First-principles data

iron(III) oxyfluoride (space group No. 14) by r2SCAN+U shifted to the HSE06 gap => RI (long-wavelength limit) 2.00, ε_inf 3.98, optical constant n at 589 nm 2.08, zero-frequency electronic birefringence Δn(0) 0.123, birefringence (λ = 589 nm) 0.156, Abbe number 16
AgCuSr2As2 (space group No. 187) by r2SCAN shifted to the HSE06 gap => RI (long-wavelength limit) 3.43, ε_inf 11.8, optical constant n at 589 nm 3.85, zero-frequency electronic birefringence Δn(0) 0.734, birefringence (λ = 589 nm) 0.478, photon energy hν at the 1 per micron onset of direct absorption 0.60 eV
SrCd2Br6 (space group C2/m) by r2SCAN+rVV10 shifted to the HSE06 gap => RI (long-wavelength limit) 1.84, ε_inf 3.39, optical constant n at 589 nm 1.89, zero-frequency electronic birefringence Δn(0) 0.078, birefringence (λ = 589 nm) 0.090, Abbe number 24
InNdBaO4 (space group No. 14) by r2SCAN shifted to the HSE06 gap => RI (long-wavelength limit) 1.99, ε_inf 3.96, optical constant n at 589 nm 2.03, zero-frequency electronic birefringence Δn(0) 0.023, birefringence (λ = 589 nm) 0.025, Abbe number 34
Tl3OAt (space group P63/mmc) by r2SCAN+rVV10 shifted to the HSE06 gap => RI (long-wavelength limit) 2.92, ε_inf 8.53, optical constant n at 589 nm 3.56, zero-frequency electronic birefringence Δn(0) 0.261, birefringence (λ = 589 nm) 0.407, photon energy hν at the 1 per micron onset of direct absorption 1.62 eV
GdNa2KBr6 (space group No. 146) by r2SCAN+rVV10 shifted to the HSE06 gap => RI (long-wavelength limit) 1.67, ε_inf 2.80, optical constant n at 589 nm 1.70, zero-frequency electronic birefringence Δn(0) 0.002, birefringence (λ = 589 nm) 0.002, Abbe number 42
HgLiCsTe2 (space group No. 119) by r2SCAN+rVV10 shifted to the HSE06 gap => RI (long-wavelength limit) 2.62, ε_inf 6.84, optical constant n at 589 nm 3.02, zero-frequency electronic birefringence Δn(0) 0.015, birefringence (λ = 589 nm) 0.157, photon energy hν at the 1 per micron onset of direct absorption 1.56 eV
YSiBO5 (space group No. 144) by r2SCAN shifted to the HSE06 gap => RI (long-wavelength limit) 1.74, ε_inf 3.04, optical constant n at 589 nm 1.76, zero-frequency electronic birefringence Δn(0) 0.014, birefringence (λ = 589 nm) 0.015, Abbe number 71